{"formula": "Al", "sg": "Fm-3m", "case": "jump of one solute Ti atom into a neighboring Al vacancy, 2.83 Å jump with fractional vector 0, 0.5, 0.5", "xc": "r2SCAN + a wind-force scattering model", "remark": "this method missed its lab check", "electron-wind coefficient K, the wind's effective charge times the resistivity (negative if pushed along the electron flow) (current along the jump) [μΩ cm]": -710}
{"formula": "Au", "sg": "Fm-3m", "case": "jump of one solute Zn atom into a neighboring Au vacancy, 2.92 Å jump with fractional vector 0, 0.5, 0.5", "xc": "r2SCAN + a wind-force scattering model", "remark": "this method missed its lab check", "electron-wind coefficient K, the wind's effective charge times the resistivity (negative if pushed along the electron flow) (current along the jump) [μΩ cm]": -79}
{"formula": "cubic OsSi", "sg": "Pm-3m", "case": "jump of one matrix silicon atom into an adjacent vacant silicon site, 2.94 Å hop along (1, 0, 0) in fractional coordinates", "xc": "PBEsol + a wind-force scattering model", "remark": "the same calculation in r2SCAN missed its lab check; the scattering model may not suit this case; the calculated sign isn't robust; its sign is often wrong in transition metals", "electron-wind coefficient K, the wind's effective charge times the resistivity (negative if pushed along the electron flow) (current along the jump) [μΩ cm]": -12}
{"formula": "cubic Rh", "sg": "Fm-3m", "case": "exchange of a solute Ru atom with a neighboring Rh vacancy, 2.69 Å hop along (0, 0.5, 0.5) in fractional coordinates", "xc": "r2SCAN + a wind-force scattering model", "remark": "this method missed its lab check; not relaxed in its magnetic state; its sign is often wrong in transition metals", "electron-wind coefficient K, the wind's effective charge times the resistivity (negative if pushed along the electron flow) (current along the jump) [μΩ cm]": 56}
{"formula": "Mo", "sg": "Im-3m", "case": "jump of one solute Hf atom into a neighboring Mo vacancy, 2.73 Å jump with fractional vector 0.5, 0.5, 0.5", "xc": "PBEsol + a wind-force scattering model", "remark": "the same calculation in r2SCAN missed its lab check; its sign is often wrong in transition metals", "electron-wind coefficient K, the wind's effective charge times the resistivity (negative if pushed along the electron flow) (current along the jump) [μΩ cm]": 72}
{"formula": "Ir", "sg": "Fm-3m", "case": "jump of one solute Ti atom into a neighboring Ir vacancy, 2.72 Å jump with fractional vector 0, 0.5, 0.5", "xc": "PBEsol + a wind-force scattering model", "remark": "the same calculation in r2SCAN missed its lab check; its sign is often wrong in transition metals", "electron-wind coefficient K, the wind's effective charge times the resistivity (negative if pushed along the electron flow) (current along the jump) [μΩ cm]": 95}
{"formula": "Al5W", "sg": "P6322", "case": "jump of one host Al atom into a neighboring Al vacancy, 2.79 Å jump with fractional vector 0.33, 0.66, 0, from the 6g Al site to an equivalent one", "xc": "RPBE + a wind-force scattering model", "remark": "the same calculation in r2SCAN missed its lab check; the scattering model may not suit this case; its sign is often wrong in transition metals", "electron-wind coefficient K, the wind's effective charge times the resistivity (negative if pushed along the electron flow) (current along the jump) [μΩ cm]": -31}
{"formula": "AuAl", "sg": "P21/m", "case": "jump of one host Au atom into a neighboring Au vacancy, 3.1 Å jump with fractional vector -0.12, 0, -0.48, from the 2e Au site whose nearest neighbor is Al at 2.61 Å to the 2e Au site whose nearest neighbor is Al at 2.59 Å, cell with β = 92°", "xc": "r2SCAN + a wind-force scattering model", "remark": "this method missed its lab check", "electron-wind coefficient K, the wind's effective charge times the resistivity (negative if pushed along the electron flow) (current along the jump) [μΩ cm]": -50}
{"formula": "cubic Ag", "sg": "Fm-3m", "case": "exchange of a solute Sn atom with a neighboring Ag vacancy, 2.9 Å hop along (0, 0.5, 0.5) in fractional coordinates", "xc": "r2SCAN + a wind-force scattering model", "remark": "this method missed its lab check", "electron-wind coefficient K, the wind's effective charge times the resistivity (negative if pushed along the electron flow) (current along the jump) [μΩ cm]": -429}
{"formula": "tetragonal Hf2Si", "sg": "I4/mcm", "case": "jump of one matrix silicon atom into an adjacent vacant silicon site, 2.59 Å hop along (0, 0, -0.5) in fractional coordinates", "xc": "RPBE + a wind-force scattering model", "remark": "the same calculation in r2SCAN missed its lab check; the scattering model may not suit this case; its sign is often wrong in transition metals", "electron-wind coefficient K, the wind's effective charge times the resistivity (negative if pushed along the electron flow) (current along the jump) [μΩ cm]": 308}
{"formula": "TaSi2", "sg": "P6222", "case": "jump of one host Si atom into a neighboring Si vacancy, 2.83 Å jump with fractional vector 0.32, -0.37, 0", "xc": "LAK + a wind-force scattering model", "remark": "the same calculation in r2SCAN missed its lab check; the calculated sign isn't robust; its sign is often wrong in transition metals", "electron-wind coefficient K, the wind's effective charge times the resistivity (negative if pushed along the electron flow) (current along the jump) [μΩ cm]": -22}
{"formula": "orthorhombic Al2Ti", "sg": "Cmmm", "case": "jump of one matrix titanium atom into an adjacent vacant titanium site, jump distance 3.92 Å, fractional displacement (1, 0, 0), cell with a < b", "xc": "PBEsol + a wind-force scattering model", "remark": "the same calculation in r2SCAN missed its lab check; its sign is often wrong in transition metals", "electron-wind coefficient K, the wind's effective charge times the resistivity (negative if pushed along the electron flow) (current along the jump) [μΩ cm]": -251}
{"formula": "cubic Ta", "sg": "Im-3m", "case": "exchange of a solute Co atom with a neighboring Ta vacancy, 2.86 Å hop along (0.5, 0.5, 0.5) in fractional coordinates", "xc": "RPBE + a wind-force scattering model", "remark": "the same calculation in r2SCAN missed its lab check; its sign is often wrong in transition metals", "electron-wind coefficient K, the wind's effective charge times the resistivity (negative if pushed along the electron flow) (current along the jump) [μΩ cm]": 80}
{"formula": "Ru", "sg": "P63/mmc", "case": "jump of one solute Ir atom into a neighboring Ru vacancy, 2.64 Å jump with fractional vector 0.33, 0.67, 0.5", "xc": "PBEsol + a wind-force scattering model", "remark": "the same calculation in r2SCAN missed its lab check; its sign is often wrong in transition metals", "electron-wind coefficient K, the wind's effective charge times the resistivity (negative if pushed along the electron flow) (current along the jump) [μΩ cm]": 93}
{"formula": "cubic Mo3Al", "sg": "Pm-3n", "case": "jump of one matrix molybdenum atom into an adjacent vacant molybdenum site, 2.47 Å hop along (0.5, 0, 0) in fractional coordinates", "xc": "LAK + a wind-force scattering model", "remark": "the same calculation in r2SCAN missed its lab check; the calculated sign isn't robust; its sign is often wrong in transition metals", "electron-wind coefficient K, the wind's effective charge times the resistivity (negative if pushed along the electron flow) (current along the jump) [μΩ cm]": -98}
{"formula": "orthorhombic HfSi2", "sg": "Cmcm", "case": "jump of one matrix silicon atom into an adjacent vacant silicon site, jump distance 3.4 Å, (Δx, Δy, Δz) = (0, -0.2, -0.5) fractional, start: Si on 4c, d_NN(Si-Si) = 2.58 Å, end: Si on 4c, d_NN(Si-Si) = 2.39 Å", "xc": "r2SCAN + a wind-force scattering model", "remark": "this method missed its lab check; its sign is often wrong in transition metals", "electron-wind coefficient K, the wind's effective charge times the resistivity (negative if pushed along the electron flow) (current along the jump) [μΩ cm]": -49, "electron-wind coefficient K, the wind's effective charge times the resistivity (negative if pushed along the electron flow) (current along b) [μΩ cm]": -29, "electron-wind coefficient K, the wind's effective charge times the resistivity (negative if pushed along the electron flow) (current along c) [μΩ cm]": -100}